Calculated properties

formula	symmetry	functional	calculated band gap [eV]
Be₄HgS₅	R3m, rhombohedral	evGW0@PBEsol	2.15